First-principles data

* monoclinic Sn$_{4}$Ge$_{6}$SiC [Cm]: optB86b-vdW density of states within about 0.4 eV of the Fermi level 0.137 states/eV per atom
* anti-CdI2-type Ti2O [P-3m1], Re substituting for Ti, 1 in 18: OFR2 density of states within about 0.4 eV of the Fermi level 0.449 states/eV per atom
* trigonal Sn$_{5}$Ge$_{7}$ [P3]: LDA density of states within about 0.4 eV of the Fermi level 0.108 states/eV per atom
* monoclinic Co$_{3}$RuAg$_{6}$Cu$_{6}$ [Pm]: HSE12 density of states within about 0.4 eV of the Fermi level 0.249 states/eV per atom, spin polarisation near the Fermi level -8.50 %, largest spin moment on one atom 2.306 μB
* hexagonal TaNb$_{3}$C$_{2}$N$_{2}$ [P-6m2], neutral oxygen interstitial defect, 32 atoms/cell: r²SCAN density of states within about 0.4 eV of the Fermi level 0.328 states/eV per atom
* monoclinic YbCuAl$_{2}$ [C2/m], hafnium dopant on an ytterbium site (20-fold site), 1 of 9 replaced: r²SCAN+SOC (remark: doubtful: the average over energy may be far from the value at the Fermi level itself, and can even change the other way) density of states within about 0.4 eV of the Fermi level 2.153 states/eV per atom
* tetragonal IrO$_{2}$ [P4$_{2}$/mnm], palladium dopant on an iridium site, 1 of 8 replaced: r²SCAN+SOC density of states within about 0.4 eV of the Fermi level 0.480 states/eV per atom
* CsCl-type RuSi [Pm-3m]: r²SCAN+rVV10 density of states within about 0.4 eV of the Fermi level 0.133 states/eV per atom
* cubic YMnCo$_{4}$ [F-43m], rhenium dopant on a manganese site, 1 of 4 replaced: r²SCAN density of states within about 0.4 eV of the Fermi level 0.855 states/eV per atom, spin polarisation near the Fermi level -56.49 %, largest spin moment on one atom 3.979 μB
* hexagonal YZnSn [P6$_{3}$/mmc], lead dopant on a tin site, 1 of 12 replaced: r²SCAN density of states within about 0.4 eV of the Fermi level 0.173 states/eV per atom
* NbMoSe4 [R3m]: rVV10 density of states within about 0.4 eV of the Fermi level 0.431 states/eV per atom
* tetragonal IrRhCoAl$_{3}$ [P4mm]: GGA-PBEsol density of states within about 0.4 eV of the Fermi level 0.297 states/eV per atom, spin polarisation near the Fermi level 9.31 %, largest spin moment on one atom 0.315 μB
* tetragonal ScCo$_{2}$NiC [P4/mmm], neutral carbon vacancy, 30 atoms/cell: SOGGA density of states within about 0.4 eV of the Fermi level 0.568 states/eV per atom
* orthorhombic TaRu$_{3}$Co$_{2}$Al$_{4}$ [Amm2], neutral ruthenium vacancy (next to 4 Al, 2 Co, 4 Ru and 4 Ta), 40 atoms/cell: r²SCAN density of states within about 0.4 eV of the Fermi level 0.378 states/eV per atom, spin polarisation near the Fermi level -2.28 %, net spin moment of the cell 1.968 μB, largest spin moment on one atom 0.637 μB
* orthorhombic Sc$_{6}$HfZr [Pmm2]: r²SCAN+rVV10 density of states within about 0.4 eV of the Fermi level 1.446 states/eV per atom
* Ca6Pd5Ag [Cmmm], neutral Ca vacancy (next to 2 Ag, 6 Ca and 6 Pd), 36-atom cell: optB88-vdW density of states within about 0.4 eV of the Fermi level 0.378 states/eV per atom
* monoclinic Ti$_{3}$ZnAl [C2/c], mercury dopant on an aluminum site, 1 of 6 replaced: HISS density of states within about 0.4 eV of the Fermi level 0.628 states/eV per atom
* MgV2Ga4 [I4/mmm], Ta substituting for V, 1 in 8: GGA-PBEsol (remark: doubtful: the cells may be in different spin or electronic states, so their differences needn't come from the stated change) density of states within about 0.4 eV of the Fermi level 0.484 states/eV per atom
* BaNiGe [Pnma], Si substituting for Ge, 1 in 8: r²SCAN+SOC density of states within about 0.4 eV of the Fermi level 0.567 states/eV per atom
* cubic NiAu$_{7}$ [Fm-3m]: rMS-RPBEl (remark: doubtful: the average over energy may be far from the value at the Fermi level itself, and can even change the other way) density of states within about 0.4 eV of the Fermi level 0.530 states/eV per atom
* rhombohedral KPtF$_{6}$ [R-3m], strontium dopant on a potassium site, 25% Sr substitution: r²SCAN+SOC density of states within about 0.4 eV of the Fermi level 0.407 states/eV per atom
* trigonal Fe$_{6}$BSi$_{2}$ [P31m], neutral iron vacancy (14-fold site), 27 atoms/cell: mBEEF density of states within about 0.4 eV of the Fermi level 0.477 states/eV per atom, spin polarisation near the Fermi level -53.54 %, net spin moment of the cell 37.5 μB, largest spin moment on one atom 2.429 μB
* Zr5RhZn4 [P4/mmm]: GGA-PBEsol density of states within about 0.4 eV of the Fermi level 0.597 states/eV per atom
* tetragonal CuNiCo$_{6}$Al$_{4}$ [I4/mmm]: PBEsol+SOC density of states within about 0.4 eV of the Fermi level 0.978 states/eV per atom, largest spin moment on one atom 0.678 μB, largest orbital moment on one atom, in size 0.080 μB